Relaxed structures from a DFT study of these cases:
- an O vacancy with added N near the interface of amorphous Al2O3 on monolayer MoS2
- an O vacancy near the interface of amorphous Al2O3 on monolayer MoS2

They can include metastable forms and reference structures, such as a clean host or a free molecule. Learned potentials proposed many of the starting structures, and made any amorphous part.

A periodic cell (Al60H8Mo16NO93S32, charge +1), relaxed in r2SCAN+rVV10:
210
Lattice="12.6898 0 0 0 10.9897 0 0 0 19.6064" pbc="T T T"
S 4.301 1.276 1.639
S 2.716 4.048 1.645
S 5.908 4.029 1.65
S 4.306 6.779 1.64
S 1.106 1.27 1.709
S 7.489 1.285 1.682
S 10.638 1.288 1.705
S 9.076 4.04 1.707
S 12.215 4.056 1.691
S 1.106 6.797 1.687
S 7.497 6.773 1.691
S 2.7 9.514 1.665
S 5.9 9.52 1.658
S 9.072 9.521 1.709
S 12.203 9.504 1.739
S 10.639 6.789 1.787
Mo 2.725 0.364 3.213
Mo 5.88 0.365 3.214
Mo 1.137 3.136 3.216
Mo 4.306 3.114 3.194
Mo 7.478 3.121 3.24
Mo 2.719 5.881 3.206
Mo 5.876 5.856 3.212
Mo 4.31 8.603 3.209
Mo 7.471 8.617 3.236
Mo 9.053 0.362 3.258
Mo 12.219 0.362 3.258
Mo 10.651 3.124 3.268
Mo 9.056 5.844 3.298
Mo 12.251 5.872 3.291
Mo 1.127 8.612 3.257
Mo 10.631 8.622 3.322
S 2.736 4.054 4.743
S 1.133 1.301 4.758
S 4.296 1.287 4.756
S 7.446 1.286 4.788
S 10.644 1.288 4.812
S 5.867 4.026 4.771
S 9.054 4.012 4.838
S 12.275 4.033 4.79
S 1.161 6.789 4.817
S 4.302 6.779 4.77
S 7.434 6.776 4.773
S 2.74 9.518 4.769
S 5.874 9.529 4.78
S 9.02 9.533 4.837
S 12.244 9.538 4.837
S 10.663 6.759 4.947
N 10.702 6.696 6.482
H 1.923 10.827 6.543
H 7.86 7.325 6.759
H 8.534 1.421 6.893
O 11.197 3.444 7.232
H 3.104 2.416 7.308
O 2.12 2.747 7.335
O 2.109 0.053 7.466
O 9.077 1.532 7.682
O 8.124 7.288 7.699
O 10.445 9.281 7.653
O 12.167 0.71 7.787
O 4.55 2.187 7.751
O 0.665 8.933 7.846
Al 10.82 1.914 7.884
Al 9.9 7.685 7.928
O 6.54 4.704 7.975
O 3.793 4.963 7.981
O 0.87 5.449 7.985
Al 1.12 1.454 8.174
Al 11.913 9.931 8.211
Al 2.199 4.24 8.312
Al 12.129 4.363 8.31
O 2.681 7.687 8.324
Al 5.17 3.731 8.36
Al 0.921 7.241 8.357
Al 2.438 9.531 8.449
O 4.375 10.021 8.396
Al 6.967 6.228 8.585
O 5.488 7.294 8.563
Al 5.002 0.749 8.653
Al 3.916 6.533 8.756
O 6.653 1.208 9.098
O 0.35 2.968 9.101
Al 8.401 1.527 9.373
Al 5.366 8.872 9.355
O 9.99 7.18 9.627
O 2.034 1.25 9.675
O 10.477 2.018 9.66
O 11.403 4.757 9.838
O 0.051 7.354 9.885
O 2.543 3.978 10.016
O 11.892 10.03 10.001
O 9.12 0.091 10.13
O 5.124 3.55 10.154
O 1.984 9.782 10.193
O 7.438 6.302 10.278
O 6.701 9.467 10.252
O 4.629 0.73 10.43
O 3.594 6.285 10.486
Al 1.533 2.687 10.572
O 7.833 2.671 10.623
Al 11.351 6.37 10.601
Al 10.861 0.318 10.729
Al 11.54 3.092 10.712
Al 6.024 2.045 10.83
Al 2.926 0.306 10.913
O 4.454 8.705 10.856
Al 0.396 8.912 10.865
Al 3.881 4.593 11.092
Al 8.041 10.173 11.124
Al 8.801 7.218 11.183
O 12.22 1.35 11.316
Al 3.267 7.659 11.614
O 0.375 3.432 11.739
O 9.068 8.881 11.731
Al 6.689 5.737 11.768
Al 5.435 10.049 11.755
O 10.059 6.239 11.909
O 6.847 0.276 11.992
O 2.376 1.82 12.05
O 10.365 3.545 12.031
O 1.58 7.992 12.035
Al 8.627 3.225 12.061
O 12.379 5.82 12.183
O 5.158 5.114 12.275
O 11.896 8.548 12.275
O 3.721 10.513 12.378
O 10.357 10.917 12.458
O 5.654 2.405 12.589
O 2.71 4.498 12.572
O 7.517 4.427 12.667
O 7.615 6.918 12.689
Al 0.494 1.727 12.804
Al 0.818 4.574 13.046
Al 10.76 5.033 13.013
Al 10.395 9.221 13.038
Al 0.269 7.273 13.078
O 8.587 1.909 13.193
O 6.008 9.107 13.171
O 3.818 7.248 13.296
O 1.165 0.166 13.61
Al 6.857 1.359 13.609
Al 3 2.828 13.577
Al 10.1 1.163 13.664
Al 5.89 3.947 13.67
Al 2.909 10.933 13.825
O 11.788 1.666 14.029
Al 3.198 5.71 13.996
O 1.265 2.984 14.064
Al 7.916 5.879 14.086
O 1.375 6.005 14.081
O 11.987 4.468 14.247
Al 4.712 8.504 14.168
O 9.465 4.98 14.255
O 9.232 8.766 14.426
O 4.126 4.008 14.457
O 3.49 1.406 14.62
O 11.889 7.257 14.601
O 6.723 0.021 14.784
O 6.651 2.735 14.796
O 6.358 5.389 14.772
Al 7.288 9.25 14.755
O 11.486 9.861 14.782
O 3.445 9.614 14.883
Al 0.043 0.081 14.981
O 9.567 0.549 15.177
Al 12.384 2.945 15.336
O 5.821 8.359 15.498
Al 12.531 5.76 15.629
O 8.255 6.702 15.707
Al 9.92 7.244 15.738
O 3.432 5.985 15.796
Al 12.341 8.497 15.914
Al 9.71 4.47 15.984
O 0.948 9.744 16.03
Al 9.815 9.925 15.992
O 0.309 1.393 16.183
O 10.597 2.937 16.166
Al 4.207 4.449 16.237
Al 3.857 1.55 16.378
O 0.471 4.229 16.424
O 10.808 5.793 16.369
O 8.039 9.743 16.413
Al 2.655 9.644 16.466
Al 6.853 0.139 16.627
Al 9.645 1.517 16.644
Al 6.815 2.874 16.561
Al 6.887 5.637 16.572
O 0.757 7.124 16.563
O 8.136 4.252 16.724
O 10.708 8.484 16.703
O 5.516 1.437 16.85
O 3.135 3.129 16.792
O 5.705 4.212 17.021
O 7.953 1.56 17.108
Al 2.42 6.737 17.092
O 2.78 0.314 17.168
Al 5.358 8.199 17.189
O 3.42 8.266 17.29
O 10.374 0.114 17.428
Al 1.123 0.903 17.647
Al 1.745 3.943 17.59
O 6.113 6.769 17.665
O 5.733 9.916 17.676
H 11.146 10.943 18.007
O 2.387 5.409 18.188
H 5.192 10.38 18.324
O 1.263 2.484 18.525
O 0.123 10.835 18.547
H 0.961 2.485 19.444
H 0.274 10.348 19.358

A periodic cell (Al60H8Mo16NO93S32, charge +1), relaxed in HSE06+D3(BJ):
210
Lattice="12.6898 0 0 0 10.9897 0 0 0 19.6064" pbc="T T T"
S 4.418 1.062 1.725
S 6.027 3.823 1.747
S 2.833 3.854 1.731
S 4.417 6.57 1.748
S 1.22 1.07 1.776
S 7.607 1.072 1.784
S 10.74 1.087 1.813
S 12.318 3.877 1.827
S 7.636 6.549 1.834
S 1.189 6.578 1.829
S 2.804 9.295 1.766
S 6.018 9.301 1.765
S 9.193 3.856 1.851
S 9.207 9.291 1.857
S 12.289 9.282 1.861
S 10.755 6.577 1.982
Mo 2.835 0.157 3.276
Mo 5.992 0.155 3.289
Mo 12.33 0.164 3.33
Mo 1.263 2.928 3.28
Mo 4.42 2.904 3.259
Mo 7.582 2.903 3.327
Mo 5.982 5.641 3.302
Mo 2.834 5.672 3.297
Mo 4.417 8.395 3.295
Mo 7.577 8.405 3.339
Mo 9.162 0.158 3.356
Mo 10.765 2.907 3.371
Mo 1.238 8.411 3.353
Mo 9.171 5.632 3.461
Mo 12.367 5.658 3.454
Mo 10.748 8.409 3.488
S 1.255 1.103 4.787
S 4.404 1.08 4.804
S 2.862 3.835 4.793
S 5.965 3.805 4.832
S 4.411 6.571 4.838
S 2.855 9.331 4.838
S 5.972 9.329 4.849
S 7.543 1.071 4.857
S 10.757 1.071 4.885
S 9.148 3.761 4.922
S 12.42 3.772 4.87
S 1.31 6.596 4.903
S 7.508 6.565 4.856
S 9.101 9.346 4.923
S 12.379 9.366 4.912
S 10.784 6.535 5.129
H 1.774 10.844 6.576
H 7.827 7.276 6.75
N 10.813 6.475 6.753
H 8.793 2.291 7.07
O 11.134 3.557 7.246
H 2.955 2.538 7.301
O 1.98 2.82 7.332
O 2.073 0.093 7.455
O 10.454 9.264 7.537
O 4.436 2.225 7.734
O 8.08 7.269 7.687
O 12.158 0.773 7.807
O 9.172 1.784 7.793
Al 11.643 5.061 7.834
O 0.634 9.013 7.821
O 0.712 5.597 7.928
O 6.316 4.773 7.974
Al 9.841 7.734 7.952
Al 10.969 2.092 8.086
O 3.53 4.965 8.066
Al 1.117 1.492 8.208
Al 11.864 9.982 8.176
O 2.63 7.759 8.336
Al 4.941 3.788 8.363
Al 0.882 7.342 8.364
O 4.309 10.073 8.393
Al 1.835 4.234 8.458
Al 2.404 9.596 8.454
Al 6.846 6.267 8.576
O 5.382 7.331 8.56
Al 4.885 0.808 8.656
Al 3.8 6.544 8.764
O 6.553 1.256 9.05
O 0.315 2.998 9.149
Al 8.259 1.553 9.324
Al 5.3 8.918 9.342
O 2.155 1.305 9.629
O 11.316 5.05 9.603
O 9.899 7.34 9.651
O 10.707 2.085 9.851
O 0.01 7.486 9.878
O 11.812 10.058 9.94
O 9.13 0.222 10.065
O 4.981 3.555 10.145
O 2.361 3.988 10.127
O 7.38 6.352 10.245
O 6.667 9.533 10.188
O 1.947 9.845 10.19
O 4.626 0.714 10.466
O 7.776 2.749 10.543
Al 11.567 3.51 10.508
O 3.494 6.333 10.499
Al 1.397 2.573 10.617
Al 11.296 6.569 10.589
Al 11.032 0.465 10.738
Al 5.962 2.111 10.799
Al 2.894 0.34 10.934
O 4.423 8.755 10.853
Al 0.363 9.034 10.852
Al 8.025 10.279 11.018
Al 3.754 4.622 11.081
Al 8.717 7.316 11.177
O 12.668 1.059 11.317
Al 3.211 7.732 11.601
O 0.229 3.414 11.748
Al 6.617 5.793 11.727
O 8.994 8.992 11.694
Al 5.411 10.145 11.702
O 10.317 3.773 11.845
O 6.855 0.35 11.932
O 10.036 6.424 11.921
Al 8.617 3.317 11.954
O 1.53 8.078 12.028
O 2.39 1.862 12.095
O 12.34 5.87 12.106
O 5.096 5.146 12.223
O 11.843 8.606 12.225
O 10.405 0.023 12.395
O 3.682 10.536 12.39
O 5.658 2.459 12.551
O 7.484 4.495 12.592
O 2.635 4.558 12.592
O 7.545 6.984 12.637
Al 0.516 1.71 12.848
Al 10.338 9.297 12.937
Al 0.753 4.6 13.006
Al 10.719 5.14 12.952
Al 0.219 7.328 13.024
O 8.621 2.01 13.101
O 5.976 9.2 13.124
O 3.766 7.317 13.281
Al 6.88 1.443 13.538
Al 10.093 1.223 13.615
Al 2.958 2.895 13.578
Al 5.862 4 13.613
O 1.183 0.222 13.736
Al 2.915 0.032 13.836
O 11.764 1.725 13.998
Al 3.129 5.777 13.963
Al 7.883 5.93 14.014
O 1.298 6.064 14.039
O 1.222 3.038 14.055
Al 4.668 8.6 14.108
O 11.936 4.531 14.187
O 9.427 5.033 14.181
O 4.106 4.065 14.417
O 9.218 8.853 14.351
O 11.83 7.326 14.546
O 3.488 1.492 14.621
O 6.71 0.11 14.711
O 6.663 2.806 14.733
O 6.332 5.445 14.705
Al 7.246 9.337 14.673
O 11.479 9.933 14.79
O 3.417 9.691 14.887
Al 0.021 0.143 15.038
O 9.528 0.609 15.107
Al 12.341 3.014 15.293
O 5.787 8.438 15.426
Al 12.5 5.825 15.554
O 8.239 6.763 15.615
Al 9.906 7.302 15.642
O 3.365 6.019 15.76
Al 9.677 4.537 15.907
Al 12.293 8.559 15.876
Al 9.785 9.977 15.913
O 10.553 3.002 16.101
O 0.888 9.816 16.133
O 0.253 1.482 16.197
Al 4.186 4.505 16.177
O 10.777 5.851 16.294
O 8.005 9.814 16.331
Al 3.828 1.624 16.371
O 0.432 4.299 16.371
Al 6.829 0.213 16.547
Al 6.797 2.946 16.492
Al 6.866 5.704 16.491
O 0.716 7.189 16.495
Al 2.619 9.715 16.456
Al 9.608 1.579 16.567
O 10.654 8.532 16.648
O 8.11 4.326 16.661
O 5.494 1.505 16.801
O 3.11 3.208 16.776
O 7.925 1.629 17.043
O 5.684 4.277 16.954
Al 2.369 6.797 17.046
Al 5.332 8.264 17.111
O 2.739 0.392 17.164
O 3.383 8.319 17.249
O 10.34 0.184 17.355
Al 1.703 4.02 17.541
Al 1.078 0.977 17.648
O 6.09 6.836 17.577
O 5.711 9.976 17.612
H 11.083 0.052 17.968
O 2.3 5.492 18.164
H 5.179 10.44 18.26
O 1.24 2.571 18.518
O 0.054 0.045 18.662
H 0.245 10.241 19.156
H 0.819 2.627 19.38

A periodic cell (Al60H8Mo16NO93S32, charge +1), relaxed in HSE06+D3(BJ):
210
Lattice="12.6898 0 0 0 10.9897 0 0 0 19.6064" pbc="T T T"
S 4.296 1.33 1.718
S 2.709 4.102 1.725
S 5.899 4.081 1.731
S 4.299 6.831 1.722
S 2.697 9.565 1.742
S 5.893 9.576 1.737
S 1.102 1.332 1.774
S 7.481 1.339 1.762
S 10.63 1.342 1.78
S 9.069 4.089 1.782
S 12.209 4.106 1.766
S 1.104 6.848 1.762
S 7.486 6.827 1.769
S 9.065 9.574 1.784
S 12.199 9.557 1.806
S 10.633 6.84 1.855
Mo 2.716 0.419 3.265
Mo 5.873 0.419 3.274
Mo 9.048 0.415 3.314
Mo 12.215 0.415 3.306
Mo 1.129 3.189 3.273
Mo 4.297 3.167 3.255
Mo 7.472 3.174 3.299
Mo 10.645 3.176 3.323
Mo 2.712 5.934 3.267
Mo 5.867 5.908 3.272
Mo 9.05 5.895 3.348
Mo 12.246 5.922 3.34
Mo 1.119 8.664 3.309
Mo 4.305 8.655 3.268
Mo 7.465 8.672 3.293
Mo 10.627 8.674 3.372
S 4.286 1.338 4.791
S 7.443 1.338 4.827
S 10.643 1.338 4.843
S 1.124 1.351 4.79
S 2.725 4.106 4.784
S 5.859 4.078 4.81
S 12.268 4.088 4.825
S 4.294 6.831 4.81
S 7.429 6.83 4.803
S 2.731 9.57 4.8
S 5.868 9.583 4.819
S 9.048 4.066 4.872
S 1.151 6.841 4.851
S 9.017 9.586 4.87
S 12.238 9.593 4.865
S 10.658 6.803 4.961
N 10.695 6.717 6.483
H 1.967 10.83 6.549
H 7.863 7.304 6.774
H 8.54 1.442 6.903
O 11.209 3.425 7.244
H 3.111 2.403 7.333
O 2.135 2.729 7.348
O 2.103 0.038 7.479
O 9.081 1.532 7.693
O 8.123 7.27 7.71
O 10.448 9.272 7.676
O 12.171 0.697 7.795
O 4.556 2.173 7.765
Al 10.828 1.901 7.893
Al 9.9 7.677 7.933
O 0.667 8.914 7.853
O 6.525 4.697 7.989
O 3.787 4.948 7.993
O 0.874 5.433 7.993
Al 1.124 1.44 8.179
Al 11.919 9.917 8.215
Al 2.197 4.22 8.324
Al 12.14 4.343 8.316
O 2.678 7.672 8.328
Al 5.165 3.717 8.371
Al 0.922 7.224 8.36
O 4.372 10.013 8.389
Al 2.428 9.515 8.453
Al 6.96 6.218 8.59
O 5.48 7.282 8.563
Al 5.003 0.735 8.661
Al 3.911 6.518 8.76
O 6.652 1.196 9.106
O 0.366 2.955 9.1
Al 5.351 8.86 9.346
Al 8.4 1.509 9.375
O 9.989 7.154 9.624
O 2.034 1.234 9.68
O 10.491 1.993 9.665
O 11.41 4.734 9.836
O 0.042 7.336 9.876
O 2.548 3.958 10.022
O 11.902 10.022 10.001
O 9.122 0.076 10.124
O 5.122 3.527 10.157
O 6.683 9.465 10.235
O 1.979 9.768 10.19
O 7.433 6.292 10.277
O 4.632 0.699 10.434
O 3.591 6.268 10.485
Al 1.54 2.669 10.575
O 7.842 2.661 10.611
Al 11.348 6.348 10.591
Al 10.867 0.309 10.718
Al 11.549 3.073 10.711
Al 6.038 2.028 10.821
O 4.441 8.694 10.841
Al 2.923 0.284 10.906
Al 0.391 8.89 10.854
Al 3.886 4.576 11.087
Al 8.034 10.155 11.102
Al 8.805 7.196 11.175
O 12.223 1.342 11.313
Al 3.259 7.649 11.599
O 0.381 3.414 11.733
O 9.058 8.864 11.709
Al 5.428 10.054 11.722
Al 6.693 5.723 11.764
O 10.063 6.221 11.899
O 6.852 0.268 11.966
O 2.377 1.801 12.047
Al 8.636 3.209 12.048
O 10.37 3.527 12.019
O 1.573 7.971 12.015
O 12.377 5.794 12.166
O 5.164 5.099 12.263
O 11.892 8.521 12.256
O 3.713 10.494 12.365
O 10.365 10.895 12.437
O 5.672 2.389 12.569
O 7.524 4.411 12.646
O 2.714 4.476 12.561
O 7.622 6.897 12.68
Al 0.498 1.715 12.795
Al 0.819 4.555 13.036
Al 10.769 5.013 12.992
Al 10.393 9.2 13.008
Al 0.265 7.247 13.052
O 6.006 9.105 13.131
O 8.601 1.888 13.169
O 3.813 7.239 13.275
O 1.163 0.157 13.597
Al 10.11 1.141 13.636
Al 6.87 1.347 13.577
Al 2.994 2.816 13.564
Al 5.897 3.924 13.645
Al 2.903 10.932 13.802
O 11.79 1.647 14.012
O 1.263 2.97 14.049
Al 3.202 5.694 13.964
O 1.378 5.99 14.048
Al 7.927 5.846 14.061
Al 4.706 8.511 14.123
O 11.992 4.449 14.227
O 9.473 4.952 14.227
O 4.134 3.986 14.427
O 9.237 8.748 14.392
O 3.488 1.397 14.597
O 11.885 7.234 14.572
O 6.729 0.008 14.743
O 6.368 5.362 14.743
Al 7.285 9.241 14.71
O 6.66 2.715 14.765
O 11.493 9.841 14.754
O 3.44 9.609 14.851
Al 0.04 0.066 14.961
O 9.574 0.527 15.143
Al 12.38 2.927 15.316
O 5.819 8.352 15.445
Al 12.528 5.739 15.602
O 8.271 6.669 15.672
Al 9.93 7.221 15.695
O 3.43 5.954 15.76
Al 12.338 8.478 15.875
Al 9.814 9.9 15.948
Al 9.712 4.451 15.954
O 0.942 9.728 16.011
O 10.592 2.917 16.138
O 0.305 1.376 16.162
Al 4.217 4.426 16.198
O 10.81 5.771 16.338
Al 3.858 1.533 16.35
O 0.47 4.207 16.399
Al 2.65 9.627 16.428
O 8.038 9.727 16.363
Al 6.819 2.853 16.523
Al 6.893 5.61 16.532
O 0.757 7.105 16.52
Al 6.855 0.122 16.579
Al 9.644 1.493 16.605
O 8.139 4.229 16.691
O 10.706 8.462 16.661
O 5.517 1.412 16.811
O 3.145 3.115 16.761
O 5.71 4.188 16.985
Al 2.418 6.713 17.047
O 2.776 0.296 17.133
O 7.952 1.538 17.067
Al 5.359 8.178 17.131
O 3.417 8.244 17.237
O 10.37 0.092 17.392
Al 1.122 0.885 17.62
Al 1.751 3.923 17.555
O 6.111 6.75 17.603
O 5.742 9.886 17.633
H 11.138 10.934 17.971
O 2.378 5.394 18.148
H 5.217 10.34 18.294
O 1.284 2.463 18.5
O 0.123 10.843 18.543
H 1.058 2.44 19.437
H 0.266 10.381 19.366

A periodic cell (Al60H8Mo16NO93S32, net moment 1 μB), relaxed in HSE06+D3(BJ):
210
Lattice="12.6898 0 0 0 10.9897 0 0 0 19.6064" pbc="T T T"
S 0.399 1.747 1.629
S 3.599 1.733 1.567
S 6.765 1.731 1.568
S 9.936 1.73 1.575
S 1.999 4.471 1.593
S 5.177 4.473 1.571
S 8.35 4.476 1.567
S 11.531 4.475 1.567
S 0.426 7.22 1.552
S 3.603 7.211 1.566
S 6.764 7.219 1.575
S 9.928 7.231 1.565
S 2.024 9.962 1.577
S 5.186 9.967 1.568
S 8.35 9.969 1.57
S 11.496 9.971 1.581
Mo 2.014 0.818 3.104
Mo 5.181 0.812 3.104
Mo 8.346 0.811 3.106
Mo 11.515 0.806 3.122
Mo 0.416 3.578 3.142
Mo 3.594 3.558 3.116
Mo 6.765 3.56 3.11
Mo 9.94 3.57 3.108
Mo 2.011 6.31 3.105
Mo 5.179 6.298 3.113
Mo 8.353 6.304 3.106
Mo 11.526 6.314 3.089
Mo 0.407 9.049 3.093
Mo 3.608 9.04 3.104
Mo 6.77 9.055 3.11
Mo 9.931 9.057 3.118
S 3.599 1.72 4.638
S 6.763 1.728 4.647
S 9.93 1.737 4.639
S 8.353 4.475 4.649
S 11.513 4.512 4.638
S 0.417 7.224 4.635
S 3.595 7.216 4.65
S 6.769 7.221 4.647
S 9.944 7.22 4.639
S 2 9.952 4.598
S 5.182 9.971 4.646
S 0.422 1.727 4.657
S 2.015 4.491 4.66
S 5.18 4.468 4.653
S 8.348 9.974 4.655
S 11.526 9.962 4.65
H 1.978 10.63 6.601
H 8.189 7.161 6.802
H 9.011 1.891 7.041
H 3.226 2.302 7.334
O 11.445 3.428 7.286
O 2.262 2.61 7.373
O 2.286 10.896 7.476
N 11.629 6.574 7.692
O 8.424 7.001 7.723
O 10.519 9.207 7.667
O 12.36 0.619 7.836
O 4.736 2.034 7.791
O 9.431 1.614 7.856
O 0.768 8.895 7.871
O 6.645 4.568 8.008
Al 11.223 1.973 8.137
O 3.872 4.777 8.118
Al 12.054 4.8 8.098
O 1.113 5.307 8.067
Al 1.339 1.302 8.243
Al 10.154 7.614 8.173
Al 12.006 9.854 8.227
Al 0.792 7.126 8.287
O 2.728 7.564 8.321
Al 5.267 3.6 8.413
O 4.551 9.891 8.438
Al 2.232 4.029 8.485
Al 2.51 9.368 8.482
Al 7.099 6.086 8.613
O 5.594 7.134 8.595
Al 5.161 0.605 8.707
Al 3.948 6.403 8.778
O 6.831 1.064 9.138
O 0.522 2.758 9.223
Al 8.551 1.387 9.406
Al 5.513 8.724 9.38
O 2.357 1.086 9.681
O 11.583 4.791 9.827
O 10.865 1.906 9.896
O 10.098 7.209 9.87
O 0.229 7.284 9.989
O 12.027 9.891 10.011
O 9.361 0.023 10.17
O 5.282 3.387 10.203
O 2.663 3.736 10.166
O 6.877 9.344 10.248
O 2.159 9.637 10.247
O 7.593 6.187 10.309
O 4.861 0.534 10.513
O 3.703 6.149 10.533
O 8.036 2.563 10.633
Al 1.637 2.38 10.66
Al 11.809 3.231 10.652
Al 11.521 6.365 10.712
Al 11.213 0.275 10.803
Al 6.221 1.915 10.86
O 4.642 8.563 10.898
Al 0.573 8.821 10.897
Al 3.131 0.124 10.955
Al 4.015 4.442 11.115
Al 8.229 10.087 11.087
Al 8.94 7.128 11.301
O 0.12 0.952 11.384
Al 3.418 7.547 11.637
Al 5.633 9.952 11.74
O 0.515 3.247 11.83
Al 6.849 5.598 11.782
O 9.172 8.816 11.826
O 7.066 0.173 11.99
O 10.579 3.502 12.005
O 2.612 1.654 12.149
Al 8.86 3.114 12.055
O 10.241 6.193 12.058
O 1.754 7.907 12.119
O 12.566 5.687 12.232
O 5.33 4.964 12.291
O 12.055 8.413 12.308
O 3.914 10.34 12.426
O 10.639 10.821 12.488
O 5.89 2.275 12.616
O 2.883 4.374 12.64
O 7.722 4.305 12.665
O 7.757 6.782 12.727
Al 0.751 1.544 12.905
Al 10.553 9.108 13.004
Al 1.009 4.429 13.086
Al 10.963 4.918 13.058
Al 0.451 7.154 13.11
O 8.838 1.799 13.192
O 6.218 9.021 13.171
O 4.008 7.133 13.316
Al 7.101 1.247 13.603
Al 3.204 2.706 13.616
Al 10.333 1.044 13.694
Al 6.099 3.807 13.676
O 1.412 0.034 13.779
Al 3.147 10.835 13.865
Al 3.39 5.591 14.002
O 12.008 1.545 14.078
O 1.479 2.855 14.129
Al 8.131 5.711 14.082
O 1.558 5.878 14.123
Al 4.914 8.409 14.145
O 12.191 4.341 14.289
O 9.66 4.788 14.278
O 9.476 8.651 14.443
O 4.351 3.875 14.469
O 12.089 7.147 14.645
O 3.742 1.297 14.654
Al 7.496 9.144 14.733
O 6.892 2.611 14.804
O 6.577 5.241 14.785
O 6.96 10.904 14.78
O 3.664 9.504 14.919
O 11.724 9.752 14.903
Al 0.265 10.954 15.092
O 9.788 0.427 15.197
Al 12.599 2.831 15.371
O 6.034 8.246 15.472
Al 0.066 5.641 15.638
O 8.496 6.554 15.684
Al 10.156 7.121 15.721
O 3.647 5.851 15.797
Al 9.928 4.345 16.004
Al 12.547 8.379 15.966
Al 10.044 9.792 15.996
O 0.515 1.296 16.247
O 10.812 2.815 16.209
Al 4.447 4.327 16.226
O 1.155 9.631 16.195
Al 4.098 1.437 16.4
O 11.025 5.665 16.375
O 8.258 9.621 16.399
O 0.69 4.116 16.457
Al 2.888 9.528 16.493
Al 7.084 0.02 16.616
Al 7.043 2.751 16.564
Al 7.119 5.504 16.562
O 0.977 7.005 16.584
Al 9.864 1.391 16.659
O 10.905 8.341 16.744
O 3.378 3.016 16.808
O 8.358 4.127 16.753
O 5.753 1.311 16.863
O 5.931 4.085 17.029
O 8.176 1.436 17.12
Al 2.644 6.613 17.085
O 3.022 0.2 17.192
Al 5.589 8.072 17.159
O 3.65 8.136 17.293
O 10.584 10.985 17.459
Al 1.986 3.826 17.592
O 6.346 6.648 17.636
Al 1.374 0.79 17.669
O 5.97 9.776 17.672
H 11.352 10.86 18.04
O 2.617 5.296 18.188
H 5.477 10.205 18.373
O 1.548 2.368 18.543
O 0.357 10.853 18.698
H 0.594 10.018 19.091
H 1.036 2.374 19.367
